DFT results

tetragonal Ag2CoSiTe4 (I-42m, No. 121), +0.8% biaxial strain in the (001) plane | DFT (r2SCAN) | total magnetic moment per atom 0.37 Bohr magnetons per atom
monoclinic KRbCd2Ir2Cl12 (C2, No. 5), +2% uniaxial strain along [100] | WC | computed minimum direct energy gap 2.157 eV
tetragonal HfZr2Mg3 (I4/mmm, No. 139) | PET-OMAD-S (machine-learned potential) | lowest zone-center optical phonon frequency (negative if imaginary) 62.28 cm⁻¹
rhombohedral MgCdHg2Se4 (R3m, No. 160), R3m order with 10% unlike pairs | N12 (remark: doubtful: it includes the strain energy of another functional's geometry) | ΔE_f -0.47 eV atom⁻¹
monoclinic In2SnBr4 (C2/m, No. 12) | DFT (PBEsol) (remark: doubtful) | static k value 24.5
orthorhombic ZnAsP (I2_12_12_1, No. 24) | hybrid DFT (HSE06) | computed energy band gap 1.29 eV
Ta2NbSbO10 (Pm) | PBE0@PBE | computed minimum direct energy gap 4.634 eV
rhombohedral Au3NbS3Se (R3m, No. 160) | PET-OMat-S (machine-learned potential) | bulk modulus B_0 34 GPa
monoclinic BaAg2TiSSe3 (Cm, No. 8) | DFT (PBEsol) | hole conductivity effective mass (directional harmonic mean) 0.328 m0
monoclinic InAl5P2Sb4 (Cm, No. 8) | PBEsol+D3 | computed energy band gap 0.31 eV
Rb2O (I41/amd) | GAM | ΔE_f -0.57 eV atom⁻¹ [measured: Rb2O (Fm-3m): formation enthalpy = -339 kJ/mol (298 K)]
orthorhombic Ba3SSe2 (Immm, No. 71), +1.5% shear strain between [001] and [100] | PET-OMAD-S (machine-learned potential) | E(ε) − E(0) 0.912 meV/atom | shear stress 0.578 GPa
monoclinic Hg2SO4 (P2/c, No. 13), -2.4% uniaxial strain along [010], other dimensions held | rev-vdW-DF2 | computed minimum direct energy gap 2.534 eV
hexagonal Mo4AlGeC2 (P-6m2, No. 187), +1.2% biaxial strain in the (10-10) plane | DFT (PBEsol) | volume per atom 13.2 Å³/atom
tetragonal Ti5Se4 (I4/m, No. 87), at 5 GPa | DFT (PBEsol) | density of states within about 0.2 eV of the Fermi energy 0.667 states/eV per atom
CdZn2Te3 (P3m1) | DFT (PBEsol) | volume per atom 30.0 Å³/atom